CeHgV2O8 (I-4m2, no. 119)
functional: r2SCAN with spin–orbit coupling
electronic band gap at the r2SCAN+SOC level: 1.72 eV

CoSCl (Pmmn, no. 59)
functional: r2SCAN+rVV10 shifted to the HSE06 gap
threshold energy for direct absorption of 10 per micrometer: 1.31 eV
η_max of an ideal 0.5 μm thick solar cell (direct transitions only): 29.0 %

NbON (C2/m, no. 12)
functional: r2SCAN shifted to the HSE06 gap
threshold energy for direct absorption of 1 per micrometer: 2.90 eV
theoretical blueshift of the absorption onset from the bandgap: 0.21 eV
threshold energy for direct absorption of 10 per micrometer: 3.06 eV
α_dir(589 nm): 0.00 per μm
η_max of an ideal 0.5 μm thick solar cell (direct transitions only): 5.3 %

C5H9NO3S (P-1, no. 2)
functional: r2SCAN with spin–orbit coupling
valence-band spin splitting Δ_v: 0.00 meV
valence-band spin-splitting coefficient α: 0.00 eV Å
conduction-band spin splitting Δ_c: 0.00 meV
conduction-band spin-splitting constant α: 0.00 eV Å

Ti3TeO8 (P1, no. 1)
functional: r²SCAN
compression modulus: 8 GPa

Sr2ZnSn3 (P63/mmc, no. 194)
functional: r²SCAN
ρλ product along the least favorable axis: 217 ×10⁻¹⁶ Ω m²

NaTl2Al3F12 (R-3m)
functional: r²SCAN
electron effective mass in the ab plane: 1.2 m0
electron effective mass along the c axis: 7.5 m0

Hf5C4N (Immm, no. 71)
functional: r²SCAN
ε_2 at 0.5 eV excluding the intraband (Drude) term: 19
ε_2 at 0.75 eV excluding the intraband (Drude) term: 9.9
ε_2 at 1 eV excluding the intraband (Drude) term: 6.2
ε_2 at 1.25 eV excluding the intraband (Drude) term: 9.0
ε_2 at 1.5 eV excluding the intraband (Drude) term: 8.6
ε_2 at 2 eV excluding the intraband (Drude) term: 10

CoSnTeO6 (P-31c, no. 163)
functional: r2SCAN+U
density-of-states mass of conduction electrons: 0.31 m0
effective density of states at the conduction band edge at 300 K: 4.3e+18 per cm³
separation between the lowest conduction band and the next one of the same spin: 1.52 eV
effective mass of holes: 7.1 m0
hole DOS mass m_dh: 10 m0
valence-band effective DOS at 300 K: 8.4e+20 per cm³

RbPbRhCl6 (P312)
functional: r2SCAN+rVV10
closest Rh–Cl contact distance: 2.36 angstrom
closest Pb–Cl contact distance: 2.88 angstrom
closest Rb–Cl contact distance: 3.23 angstrom

La4AgN2 (Cmcm)
functional: r²SCAN
mean Bader effective charge Q_B of La: 1.32 e
mean Bader effective charge Q_B of Ag: -1.63 e
mean Bader effective charge Q_B of N: -1.82 e

ScHf3S6 (C2/m)
functional: r²SCAN
3d orbital population per Sc atom (occupied states): 1.8
5d orbital population per Hf atom (occupied states): 2.9
3p orbital population per S atom (occupied states): 4.6
occupied S 3p band center relative to the Fermi level: -4.71 eV

Y3CmZr4O14 (R-3m, no. 166)
functional: r²SCAN
ab-plane hole mass: 6.1 m0

Ag2SbAsTe4 (P2/m, no. 10)
functional: r2SCAN+rVV10
theoretical band gap E_g: 0.0 eV

Sr5AgO6 (C2/m, no. 12)
functional: r²SCAN
G-modulus: 41.7 GPa
Young's modulus: 108 GPa
Poisson's ratio σ: 0.30
density: 5.38 g cm⁻³
inverse volume compressibility: 88.9 GPa
A^U: 0.26

RbK3Na2I6 (C2/m, no. 12)
functional: r2SCAN+rVV10
mean Bader effective charge Q_B of Rb: 0.80 e
mean Bader effective charge Q_B of K: 0.82 e
mean Bader effective charge Q_B of Na: 0.88 e
mean Bader effective charge Q_B of I: -0.84 e

Ba3CaCuSi6O17 (Ama2)
functional: r2SCAN+U
ΔH_f: -3.1 eV atom⁻¹

Sc8As3Se4 (C2/m, no. 12)
functional: r²SCAN
remark: metallic, and in good metals electrons carry most of the heat
K/μ: 1.56
longitudinal sound velocity v_L: 5.74 km s⁻¹
transverse speed of sound: 3.38 km s⁻¹
mean acoustic wave velocity: 3.74 km s⁻¹
T_Debye: 403 K
κ_ph,min: 0.91 W/m·K

TeBr2 (P1, no. 1)
functional: r2SCAN+rVV10
electron effective mass: 0.91 m0

Rb6MgF8 (Fm-3m, no. 225)
functional: r²SCAN
closest Mg–F contact distance: 2.05 angstrom
closest Rb–F contact distance: 2.73 angstrom

Nb2Zn3Ga3 (Pmmm, no. 47)
functional: r²SCAN
electronic density of states at the Fermi level N(E_F): 0.30 per eV per atom

Ba5PbP2 (I4/mcm)
functional: r2SCAN+rVV10
compression modulus: 27 GPa

Ba2LaPaS6 (P21/c, no. 14)
functional: r2SCAN+rVV10 shifted to the HSE06 gap
n(0): 2.33
high-frequency dielectric constant: 5.44
real refractive index (589 nm): 2.47
optical anisotropy Δn in the long-wavelength limit: 0.018
double refraction for 589 nm light: 0.023
reciprocal dispersive power: 12

CaUO3 (Pmma, no. 51)
functional: r2SCAN+U
spacing between the uppermost valence band and the next one of like spin: 0.00 eV